{"compound": "BN", "space_group": "F-43m", "system": "90° Shockley partial, Burgers vector 1/6⟨112⟩, line along ⟨110⟩, glide plane (111), lowest core structure found, dipole array with cores 12 Å apart", "method": "DFT (r2SCAN)", "remark": "not checked against measurements", "length of the most compressed B-N bond, N core [Å]": 1.48, "largest B–N bond distance at the N core [Å]": 1.69}
{"compound": "isolated Mo adatom on W(110) with 25% Cu in the top layer", "method": "DFT (PBEsol)", "remark": "not checked against measurements; the added element's arrangement is assumed", "minimum activation energy for surface diffusion by hopping [eV]": 1.020, "adatom–substrate atom exchange barrier [eV]": 1.004}
{"compound": "amorphous In-Zn oxide (In:Zn = 1:3)", "system": "O atom (neighbours Zn at 1.89 Å (which has 4 O), Zn at 1.98 Å (5 O), In at 2.13 Å (6 O), In at 2.22 Å (4 O); 3.19 Å from the defect) at an O vacancy (charge 0; the missing O was bonded to 2 In and 2 Zn; nearest metals Zn at 1.5 Å, In at 1.9 Å, In at 2.4 Å, Zn at 2.6 Å and Zn at 3.0 Å)", "method": "r2SCAN with a full core hole", "remark": "such values missed their lab check; a learned potential made the glass; it may ionize in a larger cell; includes a lasting rearrangement of the glass", "O K-edge NEXAFS onset shift referenced to the same atom without the defect [eV]": -0.21, "ΔE_centroid (O K-edge XAS, relative to the same atom without the defect) [eV]": 0.10}
{"compound": "cubic diamond (carbon)", "system": "point defect Be_C, spin magnetic moments of 1 and 0 μB in charge states -1 and -2, respectively", "method": "r2SCAN + one-dimensional multiphonon theory with HSE06 coupling", "remark": "the carrier changes its orbital on the way; from an extrapolated curve; other routes probably dominate; such values missed their lab check badly, and real capture can be far faster", "direct multiphonon hole capture cross-section at 300 K, charge state -2 [cm²]": 3e-19}
{"compound": "amorphous indium gallium zinc oxide with an atomic ratio of In:Ga:Zn = 1:3:2", "system": "O atom (bonded to 3 Ga; to 1 In and 2 Ga without the defect; 3.34 Å from the defect) at an O vacancy (charge 0; the missing O was bonded to 3 In and 1 Ga; nearest metals Ga at 1.7 Å, In at 2.2 Å, In at 2.5 Å, In at 2.6 Å and Zn at 3.1 Å)", "method": "DFT (r2SCAN)", "remark": "such values missed their lab check; a learned potential made the glass", "electric quadrupole coupling constant C_Q of the O-17 nucleus [MHz]": -3.20, "quadrupolar asymmetry": 0.79}
{"compound": "initially bare amorphous HfO2, after adsorbing 5.0 HBr per nm²", "system": "reaction HBr(g) → HBr(surface, split or whole), 1.20 nm² cell", "method": "RPBE//r2SCAN+rVV10", "remark": "not checked against measurements; a rebuilt layer, which a real surface needn't reach; one patch of a glass that a learned potential made", "cumulative average reaction energy up to this coverage, starting from zero [eV]": -0.82, "ΔEr averaged over the coverage interval starting at 2.5 nm⁻² and ending at this coverage [eV]": -0.47}
{"compound": "1T-PtSe2 monolayer, free-standing, with one top-side Se point vacancy and one Cu atom", "system": "where the adatom comes to rest after approaching the upper face", "method": "r2SCAN+rVV10", "electrons lost by Cu according to Bader charge analysis [e]": 0.39, "Cu magnetic moment (Hirshfeld) [μB]": 0.14, "total magnetization [μB]": 1, "r_min(Cu–Pt) [Å]": 2.45}
{"compound": "P42/nmc tetragonal modification of ZrO2", "system": "epitaxial constraint: polar phase (011), biaxial strain +2%, orientation chosen by lowest energy for this phase", "method": "HSE06 on r2SCAN+rVV10 geometries", "remark": "not checked against measurements", "computed energy band gap [eV]": 5.77}
{"compound": "CH2CHCHCH2 on Rh(111)", "method": "optB88-vdW//rev-vdW-DF2", "remark": "the same calculation in rev-vdW-DF2 missed its lab check on binding energies", "adsorption free energy in the harmonic approximation at 200 °C and 10 Pa [eV]": -0.86, "adsorption free energy in the harmonic approximation at 300 °C and 10 Pa [eV]": -0.58, "adsorption free energy in the harmonic approximation at 400 °C and 10 Pa [eV]": -0.31}
{"compound": "hafnium zirconate", "space_group": "Pc, #7", "system": "V_O-V_O pair, polar orthorhombic phase, Hf and Zr in alternate (001) planes, charge -1, spin 1/2, on the O site with 2 Hf and 2 Zr at a mean 2.19 Å and the O site with 2 Hf and 2 Zr at a mean 2.19 Å, about C1 symmetry, nucleus: Zr with 5 O at 2.12 to 2.28 Å, with the most spin", "method": "PBEsol on HSE06 geometries", "remark": "hardly checked against measurements for such a metal; this charge is never the stable one; much of the isotropic part may be the PAW potential's error; the isotropic part is numerically unsure by about 3 MHz; the orbital term is left out, and may be large; the isotropic part lacks core polarization", "isotropic hyperfine parameter a for zirconium-91 [MHz]": 24.2}
{"compound": "aqueous conversion of [Si(C3H3O4)(OH)3] (tetrahedral, singlet, ligand bound by 1 carboxyl O, protonated at carboxyl O) to [Si(C3H2O4)(OH)2] (tetrahedral, singlet, ligand bound by 2 carboxyl O)", "system": "balanced by liquid water; ligand, in any protonation state: malonate", "method": "PBE0-D3(BJ)/SMD//B3LYP-D4 with no outer waters", "remark": "not checked against measurements", "change in standard Gibbs free energy at 25 °C [kJ/mol]": 10.5}
{"compound": "gas-phase dissociative electron attachment e⁻ + HfCl2(OMe)2 → HfCl2(OMe) + OCH3⁻", "method": "r2SCAN-D4//ωB97X-D3(BJ)", "remark": "not checked against measurements", "thermochemical onset at 0 K [eV]": 3.66}